Calculated properties

| Crystal | Symmetry | Functional | Cell volume per atom [Å3/atom] |
|---|---|---|---|
| Al3Pb | Pm-3m | DFT (PBEsol) | 21 |
| Ag2AsLiSe4 | I-4 | PET-OMAD-S (machine-learned potential) | 24 |
| Al3Nb | P4/mmm | r2SCAN meta-GGA | 16 |
| AgPdScY | Amm2 | r2SCAN+SOC | 21 |